Calculated properties

Within HSE, a (0001) slab of Zn<sub>2</sub>PdMg<sub>4</sub> (about 7 Å thick (on the ordered crystal's own axes)) is found to have an electronic DOS in a window of about ±0.2 eV centered on the Fermi energy of 0.316 states/eV per atom.
Within r²SCAN, AlGaBSb<sub>3</sub> [Cm] is found to have a calculated VBM–CBM gap of 0.43 eV.
GaAlTe<sub>5</sub> [I-4] was studied in DD-r2SCANH, where its calculated VBM–CBM gap equals 1.88 eV.
the (001) InMgBr<sub>3</sub> surface [Pnma] (7.6 Å film) was studied in r²SCAN, where its CBM depth below vacuum equals 2.84 eV.
Within HSE, the (100) NiPt<sub>2</sub>Fe surface [I-4m2] (3.7 Å film) (remark: doubtful: it includes the strain energy of another functional's geometry) is found to have an E<sub>surf</sub> of 1.95 J/m2.
Pd<sub>8</sub>V<sub>3</sub>Ti [C2/m] was studied in GGA-PBEsol (remark: doubtful: it relaxed to a cell whose proportions differ from the given one's by over 8%), where its average volume per atom equals 14.1 Å³ per atom.
Within r²SCAN, the point defect H<sub>i</sub><sup>0</sup> in Zr<sub>4</sub>C<sub>3</sub>Si [P6<sub>3</sub>/mmc] (64-atom cell) is found to have a largest atomic shift in the host crystal of 0.277 Å.
Sn substituting for Ge in Ba2GeSe4 [P21/m] (1 in 4) was studied in HSE (remark: doubtful: it includes the strain energy of another functional's geometry), where its substitution energy E<sub>sub</sub> equals 0.05 eV.
Within r²SCAN, a neutral Hf vacancy (site 2 of 2) in a sheet of Hf3TiSe8 (36-atom cell, from the pure elements) is found to have a formation energy E<sub>f</sub> of 8.14 eV.
The (010) surface of InAl2B2As5 [Cm] (3.8 Å film) was studied in r²SCAN, where its E<sub>surf</sub> equals 0.55 J/m2.
Within GAM, the point defect As<sub>Al</sub><sup>0</sup> (next to 3 As and 1 Sb) in Al<sub>6</sub>As<sub>5</sub>Sb [C222] (24-atom cell, from the pure elements) (remark: doubtful: it includes the strain energy of another functional's geometry) is found to have a formation energy E<sub>f</sub> of 0.93 eV.
Within GGA-PBEsol, CdAgCuGeSe<sub>2</sub>Te<sub>2</sub> [P1] is found to have a mixing enthalpy with respect to C2 Ag<sub>2</sub>CdGeSe<sub>2</sub>Te<sub>2</sub> and C2 Cu<sub>2</sub>CdGeSe<sub>2</sub>Te<sub>2</sub> of -0.837 meV per atom.
Within GGA-PBEsol, CdSrBaAs<sub>2</sub> [Cmc2<sub>1</sub>] is found to have a m<sub>e</sub>* of 0.11 m_0.
Ni<sub>4</sub>Ti<sub>3</sub>Ge<sub>2</sub>Si<sub>2</sub> [Immm] was studied in r²SCAN, where its electronic DOS in a window of about ±0.4 eV centered on the Fermi energy equals 0.509 states/eV per atom.
La substituting for Sr in SrYZn2Ga2 [C2/m] (1 in 4) was studied in SevenNet-0 (machine-learned potential), where its substitution energy E<sub>sub</sub> equals -0.32 eV.
A neutral Se-on-Rh antisite (6-fold site) in Rh5PdSe8 [I-4m2] (28-atom cell, from the pure elements) was studied in r²SCAN, where its formation energy E<sub>f</sub> equals 2.12 eV.
Ag2CdSnS2Se2 [C2] was studied in HSE, where its calculated widest DOS gap near the Fermi level E<sub>F</sub> equals 1.023 eV and its calculated gap between the highest occupied and lowest unoccupied levels equals 1.023 eV.
Within PET-MAD-S 1.6 (machine-learned potential), PbAl2S4 [P4/nbm] is found to have a maximum zone-centre vibrational frequency of the computational cell of 511.6 cm⁻¹.
Within AM05+U, Ga<sub>2</sub>MnSbO<sub>8</sub> [Cmmm] is found to have an electronic DOS in a window of about ±0.4 eV centered on the Fermi energy of 0.392 states/eV per atom, a degree of spin polarisation around E<sub>F</sub> of 51.66 % and a maximum site-projected spin moment of 2.954 μ_B.
Within r²SCAN, Zn<sub>2</sub>Cd<sub>4</sub>S<sub>3</sub>Te<sub>3</sub> [Cm] is found to have a m<sub>e</sub>* of 0.12 m_0.
Within SCAN, CrScNa<sub>2</sub>O<sub>4</sub> [P2/m] is found to have a calculated widest DOS gap near the Fermi level E<sub>F</sub> of 2.744 eV and a calculated gap between the highest occupied and lowest unoccupied levels of 2.744 eV.
The point defect Sn<sub>Ga</sub> in GaTi<sub>2</sub> [I4/mmm] (1 in 9) was studied in GGA-PBEsol, where its substitution energy E<sub>sub</sub> equals 0.17 eV.
the (010) HfFe<sub>2</sub>Si<sub>2</sub> surface [Pbcm] (10.4 Å film) was studied in r²SCAN (remark: doubtful), where its E<sub>vac</sub> − E<sub>F</sub> equals 4.26 eV.
Within HSE, the (110) RuNaRb<sub>2</sub>F<sub>6</sub> surface [Fm-3m] (6.0 Å film) is found to have a CBM depth below vacuum of 2.66 eV.
the (001) V<sub>3</sub>B<sub>3</sub>C surface [Cmcm] (4.4 Å film) was studied in optB88-vdW, where its electronic DOS in a window of about ±0.2 eV centered on the Fermi energy equals 0.565 states/eV per atom.
Within r²SCAN, the (110) Ga<sub>3</sub>Ru<sub>2</sub>Ca surface [Cmcm] (12.1 Å film) is found to have an E<sub>vac</sub> − E<sub>F</sub> of 3.84 eV.
Within r²SCAN, Mo<sub>3</sub>TiS<sub>2</sub>Te<sub>6</sub> [P3m1] is found to have an electronic DOS in a window of about ±0.4 eV centered on the Fermi energy of 0.259 states/eV per atom.
Within GGA-PBEsol, the (001) V<sub>4</sub>MgS<sub>8</sub> surface [F-43m] (4.9 Å film) is found to have an E<sub>vac</sub> − E<sub>F</sub> of 5.33 eV.
Within HSE, the point defect Sn<sub>i</sub><sup>0</sup> in Sn<sub>3</sub>InIr<sub>2</sub>Ca<sub>2</sub> [Cm] (32-atom cell) is found to have an electronic DOS in a window of about ±0.4 eV centered on the Fermi energy of 0.283 states/eV per atom.
Within BEEF-vdW, the (110) Al<sub>2</sub>Ru<sub>3</sub>TaTi<sub>4</sub> surface [P4mm] (8.5 Å film) (remark: doubtful: it includes the strain energy of another functional's geometry) is found to have an E<sub>surf</sub> of 2.03 J/m2.
Ru substituting for Ta in Ta2N [P-31m] (1 in 18) was studied in HSE, where its substitution energy E<sub>sub</sub> equals 2.12 eV.
A two-dimensional structure of In<sub>2</sub>TeSe [Cm] (2 layers) was studied in DFT-LDA, where its calculated smallest direct gap equals 1.271 eV.